DFT results

PET-MAD-S 1.6 (machine-learned potential) gives Ga1 N5 Y4 [R-3m] a wavenumber of the lowest-lying optical phonon at the Brillouin zone centre (negative if imaginary) of 60.45 cm⁻¹.
PBE+D4 gives zinc-blende aluminum nitride (-0.75% axial strain in the [111] direction) a wavenumber of the lowest-lying optical phonon at the Brillouin zone centre (negative if imaginary) of 661.4 cm⁻¹, a one-third of the trace of the high-frequency dielectric tensor of 4.565, a n_avg (long-wavelength limit, mean over directions) of 2.137 and a birefringence n∥ − n⊥ relative to the optic axis of -0.005. Experiment gives unstrained AlN (P63mc) a refractive index of 2.15 (at 413.3 nm). Experiment gives unstrained AlN (zinc blende, F-43m) an electronic permittivity of 4.2.
MACE-MPA-0 (machine-learned potential) gives As3 Hg1 Li1 O6 [R3] a wavenumber of the lowest-lying optical phonon at the Brillouin zone centre (negative if imaginary) of 57.11 cm⁻¹.
PBE gives rh-indium oxide ((0001) in-plane biaxial strain of +2.4%) a wavenumber of the lowest-lying optical phonon at the Brillouin zone centre (negative if imaginary) of 113.6 cm⁻¹.
vdW-DF-cx predicts that Al1 Cl1 Cu1 N1 [R3m] has a wavenumber of the lowest-lying optical phonon at the Brillouin zone centre (negative if imaginary) of 48.55 cm⁻¹.
SevenNet-l3i5 (machine-learned potential) gives SnSi11 [P3m1] a wavenumber of the lowest-lying optical phonon at the Brillouin zone centre (negative if imaginary) of 47.63 cm⁻¹.
SevenNet-l3i5 (machine-learned potential) predicts that aluminum niobate [I-4m2] has a wavenumber of the lowest-lying optical phonon at the Brillouin zone centre (negative if imaginary) of 134.8 cm⁻¹.
r2SCAN gives ordered CoGe0.5Si0.5 [P2_1] a wavenumber of the lowest-lying optical phonon at the Brillouin zone centre (negative if imaginary) of 122.0 cm⁻¹.